{"compound": "VH₂ on ZnO(0001)", "method": "r²SCAN", "interfacial energy γ [J m-2]": -0.88}
{"compound": "ZrNCl/PtSe₂ bilayer", "method": "r2SCAN+rVV10 with HSE06 band edges", "remark": "this method failed a lab check: barrier for holes", "VBM of PtSe₂ relative to ZrNCl [eV]": 1.571}
{"compound": "NbSi₂ on AlN(0001)", "method": "r²SCAN", "interfacial energy γ [J m-2]": 2.80}
{"compound": "CoTa on amorphous ZrO2", "method": "r²SCAN", "remark": "a learned potential made the glass", "separated-electrode WF [eV]": 4.097, "work of separation with slabs frozen at the interface geometry [J m-2]": 3.167}
{"compound": "Ru₂B₃ on Si(001)", "method": "r2SCAN with HSE06 band edges", "remark": "this method failed its lab check", "n-type Schottky barrier [eV]": 0.53, "p-type Schottky barrier [eV]": 0.59}
{"compound": "F-43m ZnS(110) on Fd-3m Si(110)", "expt.": "the interface of Si with ZnS: valence band offset = 1.7 eV (in size, (001) face, Si(001) substrate)", "method": "r2SCAN+rVV10", "VBM of ZnS relative to Si [eV]": -1.41}
{"compound": "Ca3Co on amorphous HfSiO4", "method": "r2SCAN with HSE06 band edges", "remark": "a learned potential made the glass; doubtful", "p-type Schottky barrier [eV]": 5.258}
{"compound": "SrSnO₃/BaTiO₃ interface, pseudomorphic on BaTiO₃(001)", "method": "a dielectric-dependent hybrid+SOC", "remark": "this method failed a lab check: barrier for electrons", "CBM of BaTiO₃ relative to SrSnO₃ [eV]": -0.338}
{"compound": "ZrRu on AlAs(001)", "method": "r²SCAN", "interfacial energy γ [J m-2]": 1.02}
{"compound": "cubic ZrMo₂(111) on top of trigonal TiS₂(0001)", "method": "r2SCAN+rVV10 with HSE06 band edges", "remark": "this method failed a lab check: a barrier's change between two metals on one substrate", "n-type Schottky barrier [eV]": 0.25, "p-type Schottky barrier [eV]": 0.36}
{"compound": "cubic AlAs(110) on a chalcopyrite MgGeAs₂(110) substrate", "method": "r2SCAN+rVV10", "ideal work of separation [J m-2]": 1.73, "minimum atom–atom separation across the interface [angstrom]": 2.41, "interfacial dipole step Δ_dip [eV]": 0.17}
{"compound": "cubic BeS(110) on a hexagonal In₂Se₃(10-10) substrate", "method": "r2SCAN+rVV10", "work of separation W_sep [J m-2]": 0.24, "closest atomic contact across the interface [angstrom]": 2.30, "interface dipole (ID) [eV]": 0.17}
{"compound": "1T'-MoTe₂(001) on a trigonal BeF₂(10-11) substrate", "method": "r2SCAN+rVV10", "remark": "this method failed a lab check: work of separation", "work of separation W_sep [J m-2]": 0.25}
{"compound": "TaRu on ZnS(001)", "method": "r²SCAN", "interfacial energy γ [J m-2]": 0.64}
{"compound": "R3m MoS2(0001) on P63/mmc MoTe2(0001)", "expt.": "the interface of MoTe2 with MoS2: valence band offset = 0.9 eV (in size, atomically thin van der Waals heterostructure, XPS and UV-Vis absorption), conduction band offset = 0.46 eV (in size, atomically thin van der Waals heterostructure, XPS and UV-Vis absorption)", "method": "r2SCAN+rVV10 with HSE06 band edges", "VBM of MoS₂ relative to MoTe₂ [eV]": -0.31, "CBM of MoS₂ relative to MoTe₂ [eV]": -0.11}
{"compound": "amorphous Ho₀.₇Ta₀.₃O₁.₈/4H-SiC interface", "method": "r²SCAN", "remark": "a learned potential made the glass", "ρ (insulator) [g/cm^3]": 8.440, "insulator ε_∞": 3.940}
{"compound": "amorphous GaScO₃/InAs interface", "method": "r2SCAN with hybrid band edges", "remark": "a learned potential made the glass; this method failed its lab check", "conduction band offset (GaScO₃ relative to InAs) [eV]": 2.528, "valence band offset (hole barrier) [eV]": 2.666}
{"compound": "amorphous B₀.₆Al₀.₄O₁.₅/1L-WSe₂ interface", "method": "r²SCAN", "remark": "a learned potential made the glass; this method failed its lab check", "ρ (insulator) [g/cm^3]": 2.106, "insulator ε_∞": 2.210}
{"compound": "amorphous Mg₂Nb₂O₇/GaAs interface", "method": "r2SCAN with hybrid band edges", "remark": "a learned potential made the glass; this method failed its lab check", "conduction band offset (Mg₂Nb₂O₇ relative to GaAs) [eV]": 1.038, "valence band offset (hole barrier) [eV]": 3.412}
{"compound": "Si0.40625Ge0.5625Sn0.03125/Ge on Ge(001)", "method": "HSE06+SOC", "CBM of Ge relative to Si₀.₄₀₆₂₅Ge₀.₅₆₂₅Sn₀.₀₃₁₂₅ [eV]": 0.192, "VBM of Si₀.₄₀₆₂₅Ge₀.₅₆₂₅Sn₀.₀₃₁₂₅ relative to Ge [eV]": -0.229, "calculated bandgap of Si₀.₄₀₆₂₅Ge₀.₅₆₂₅Sn₀.₀₃₁₂₅ [eV]": 0.753, "calculated bandgap of Ge [eV]": 0.716}
{"compound": "InSe/ZrNCl bilayer", "method": "HSE06 with r2SCAN's spin-orbit shift", "calculated bandgap of ZrNCl [eV]": 2.881, "calculated bandgap of InSe [eV]": 2.388}
{"compound": "hexagonal Ho(10-10) on a cubic BaSnO₃(100) substrate", "method": "r2SCAN+rVV10", "closest atomic contact across the interface [angstrom]": 2.11, "interface dipole (ID) [eV]": 2.11}
{"compound": "La on 3C-SiC(001)", "method": "r²SCAN", "interfacial energy γ [J m-2]": 0.91}
{"compound": "amorphous-SiO₂/mostly crystalline HfO₂ interface with an oxide layer of Ti and V in a 75:25 ratio", "method": "r²SCAN", "remark": "a learned potential made the glass", "Vth change [V]": -0.180, "Δt (thickness added to the stack) [angstrom]": 2.773, "relative energy per cation (crystalline oxide = 0) [eV]": 0.070}
{"compound": "NbSe₂ contact to 1L-α-In₂Se₃ (octahedral In down)", "method": "r2SCAN+rVV10", "unrelaxed interfacial cleavage energy [J m-2]": 0.257, "interfacial separation d_int [angstrom]": 3.361, "contact work function [eV]": 5.789, "vacuum level with the sheet relative to that without it [eV]": -1.391}
{"compound": "Pnma LaLuO3(001) on Ia-3d Y3Al5O12(110)", "method": "r2SCAN+rVV10", "closest atomic contact across the interface [angstrom]": 1.75}
{"compound": "Pm-3m NbRh3(100) on Im-3 IrAs3(100)", "method": "r2SCAN+rVV10 with HSE06 band edges", "remark": "this method failed a lab check: a barrier's change between two metals on one substrate", "n-type Schottky barrier [eV]": 1.02, "p-type Schottky barrier [eV]": -0.29}
{"compound": "F-43m GaP(100) on Cmcm InI(010)", "method": "r2SCAN+rVV10 with HSE06 band edges", "VBM of GaP relative to InI [eV]": 0.47, "CBM of GaP relative to InI [eV]": 1.26}
{"compound": "C49-type TiSi₂(010)–Cu(111) interface", "method": "r2SCAN+rVV10", "remark": "this method failed its lab check", "work of separation W_sep [J m-2]": 3.03, "adhesion work (no more than twice the surface energy of the metal) [J m-2]": 3.03, "equilibrium wetting angle θ_eq [°]": 51}
{"compound": "polar orthorhombic hafnia-type ZrO₂(210)–Cu₃Au(111) interface", "method": "r2SCAN+rVV10 with HSE06 band edges", "n-type Schottky barrier [eV]": 2.19}
{"compound": "cubic YMg(110) on a monoclinic Cu₂GeSe₃(010) substrate", "method": "r2SCAN+rVV10", "closest atomic contact across the interface [angstrom]": 2.70, "interface dipole (ID) [eV]": -1.17}
{"compound": "ZrC on F-terminated diamond(111)", "method": "r²SCAN", "interfacial energy γ [J m-2]": -4.31}